Compound & Symmetry & Functional & Result \\
\hline
Er$_{2}$ReB$_{6}$ & Pbam & r2SCAN & interband ε$_{2}$ at 3 eV 13; interband ε$_{2}$ at 5 eV 10 \\
Ni$_{3}$Ir & Cmmm & r2SCAN & interband ε$_{2}$ at 3 eV 13; interband ε$_{2}$ at 5 eV 4.8 \\
Zr$_{3}$Pd$_{3}$Zn$_{2}$Al & Amm2 & r2SCAN & interband ε$_{2}$ at 0.5 eV 73; interband ε$_{2}$ at 0.75 eV 35; interband ε$_{2}$ at 1 eV 25; interband ε$_{2}$ at 1.25 eV 25; interband ε$_{2}$ at 1.5 eV 26; interband ε$_{2}$ at 2 eV 25 \\
YNi$_{2}$Al$_{5}$ & Immm & r2SCAN & interband ε$_{2}$ at 3 eV 15; interband ε$_{2}$ at 5 eV 8.5 \\
Sc$_{3}$GaO & P6$_{3}$/mmc & r2SCAN & interband ε$_{2}$ at 0.5 eV 28; interband ε$_{2}$ at 0.75 eV 24; interband ε$_{2}$ at 1 eV 24; interband ε$_{2}$ at 1.25 eV 24; interband ε$_{2}$ at 1.5 eV 20; interband ε$_{2}$ at 2 eV 12 \\
SrIr2Ga9 & P6/mmm & r2SCAN & interband ε$_{2}$ at 0.5 eV 10; interband ε$_{2}$ at 0.75 eV 10; interband ε$_{2}$ at 1 eV 13; interband ε$_{2}$ at 1.25 eV 19; interband ε$_{2}$ at 1.5 eV 27; interband ε$_{2}$ at 2 eV 38 \\
NbCo$_{4}$In & F-43m & r2SCAN & interband ε$_{2}$ at 3 eV 20; interband ε$_{2}$ at 5 eV 8.7 \\
NiPdGe$_{2}$ & Pmn2$_{1}$ & r2SCAN & interband ε$_{2}$ at 0.5 eV 43; interband ε$_{2}$ at 0.75 eV 31; interband ε$_{2}$ at 1 eV 23; interband ε$_{2}$ at 1.25 eV 24; interband ε$_{2}$ at 1.5 eV 24; interband ε$_{2}$ at 2 eV 25 \\
CaLa$_{2}$InN & P4/mmm & r2SCAN+rVV10 & interband ε$_{2}$ at 3 eV 8.6; interband ε$_{2}$ at 5 eV 9.6 \\
ZrNi$_{2}$Au & I-4m2 & r2SCAN & interband ε$_{2}$ at 3 eV 26; interband ε$_{2}$ at 5 eV 6.3 \\
BaAuZn$_{3}$ & I4mm & r2SCAN & interband ε$_{2}$ at 3 eV 8.5; interband ε$_{2}$ at 5 eV 5.1 \\
NbZnGa$_{2}$ & I-4m2 & r2SCAN & interband ε$_{2}$ at 0.5 eV 6.5; interband ε$_{2}$ at 0.75 eV 15; interband ε$_{2}$ at 1 eV 24; interband ε$_{2}$ at 1.25 eV 22; interband ε$_{2}$ at 1.5 eV 13; interband ε$_{2}$ at 2 eV 15 \\
Y$_{2}$RhPd & P4/mmm & r2SCAN & interband ε$_{2}$ at 0.5 eV 40; interband ε$_{2}$ at 0.75 eV 32; interband ε$_{2}$ at 1 eV 25; interband ε$_{2}$ at 1.25 eV 19; interband ε$_{2}$ at 1.5 eV 13; interband ε$_{2}$ at 2 eV 7.8 \\
SrPt$_{3}$In$_{3}$ & Pmmn & r2SCAN & interband ε$_{2}$ at 0.5 eV 82; interband ε$_{2}$ at 0.75 eV 60; interband ε$_{2}$ at 1 eV 42; interband ε$_{2}$ at 1.25 eV 29; interband ε$_{2}$ at 1.5 eV 20; interband ε$_{2}$ at 2 eV 13 \\
BaPt6B2 & P6/mmm & r2SCAN & interband ε$_{2}$ at 0.5 eV 26; interband ε$_{2}$ at 0.75 eV 34; interband ε$_{2}$ at 1 eV 38; interband ε$_{2}$ at 1.25 eV 25; interband ε$_{2}$ at 1.5 eV 16; interband ε$_{2}$ at 2 eV 12 \\
Y$_{3}$Mg$_{3}$PtAl$_{2}$ & P-62m & r2SCAN & interband ε$_{2}$ at 0.5 eV 62; interband ε$_{2}$ at 0.75 eV 43; interband ε$_{2}$ at 1 eV 31; interband ε$_{2}$ at 1.25 eV 24; interband ε$_{2}$ at 1.5 eV 26; interband ε$_{2}$ at 2 eV 18 \\
Ba$_{2}$In$_{6}$Sn & P-3m1 & r2SCAN & interband ε$_{2}$ at 3 eV 14; interband ε$_{2}$ at 5 eV 3.4 \\
CaAg4In2Ga & R-3m & r2SCAN & interband ε$_{2}$ at 3 eV 7.4; interband ε$_{2}$ at 5 eV 2.8 \\
LaMg2Pd & Cmcm & r2SCAN & interband ε$_{2}$ at 0.5 eV 61; interband ε$_{2}$ at 0.75 eV 44; interband ε$_{2}$ at 1 eV 32; interband ε$_{2}$ at 1.25 eV 27; interband ε$_{2}$ at 1.5 eV 26; interband ε$_{2}$ at 2 eV 20 \\
ScB$_{9}$N & R-3m & r2SCAN & interband ε$_{2}$ at 3 eV 3.9; interband ε$_{2}$ at 5 eV 7.5 \\
LuRhGe & Pnma & r2SCAN & interband ε$_{2}$ at 0.5 eV 38; interband ε$_{2}$ at 0.75 eV 35; interband ε$_{2}$ at 1 eV 26; interband ε$_{2}$ at 1.25 eV 25; interband ε$_{2}$ at 1.5 eV 20; interband ε$_{2}$ at 2 eV 13 \\
La$_{2}$Pd$_{4}$AgSi$_{3}$ & P-4m2 & r2SCAN & interband ε$_{2}$ at 3 eV 7.9; interband ε$_{2}$ at 5 eV 6.9 \\
orthorhombic W$_{2}$C & - & r2SCAN & interband ε$_{2}$ at 0.5 eV 78; interband ε$_{2}$ at 0.75 eV 56; interband ε$_{2}$ at 1 eV 54; interband ε$_{2}$ at 1.25 eV 42; interband ε$_{2}$ at 1.5 eV 31; interband ε$_{2}$ at 2 eV 17 \\
Sr$_{2}$Pd$_{5}$Sn$_{4}$ & Fmmm & r2SCAN & interband ε$_{2}$ at 3 eV 9.1; interband ε$_{2}$ at 5 eV 6.0 \\
TiCoGe & P-62m & r2SCAN & interband ε$_{2}$ at 3 eV 25; interband ε$_{2}$ at 5 eV 9.9 \\
Na$_{3}$Pt$_{9}$B$_{5}$ & Cmcm & r2SCAN & interband ε$_{2}$ at 0.5 eV 33; interband ε$_{2}$ at 0.75 eV 47; interband ε$_{2}$ at 1 eV 39; interband ε$_{2}$ at 1.25 eV 31; interband ε$_{2}$ at 1.5 eV 27; interband ε$_{2}$ at 2 eV 18 \\
Hf$_{2}$CoNi & P4/mmm & r2SCAN & interband ε$_{2}$ at 3 eV 14; interband ε$_{2}$ at 5 eV 13 \\
TbNi10Si2 & P4/nmm & r2SCAN & interband ε$_{2}$ at 3 eV 12; interband ε$_{2}$ at 5 eV 5.8 \\
La2Te & I4/mmm & r2SCAN+rVV10 & interband ε$_{2}$ at 3 eV 4.9; interband ε$_{2}$ at 5 eV 10 \\
La$_{2}$YSnN & P4/mmm & r2SCAN+rVV10 & interband ε$_{2}$ at 3 eV 12; interband ε$_{2}$ at 5 eV 7.3 \\
NiGe & P6/mmm & r2SCAN & interband ε$_{2}$ at 3 eV 7.2; interband ε$_{2}$ at 5 eV 11 \\
NbNi$_{3}$Au$_{2}$ & Cmmm & r2SCAN & interband ε$_{2}$ at 0.5 eV 33; interband ε$_{2}$ at 0.75 eV 42; interband ε$_{2}$ at 1 eV 45; interband ε$_{2}$ at 1.25 eV 58; interband ε$_{2}$ at 1.5 eV 45; interband ε$_{2}$ at 2 eV 33 \\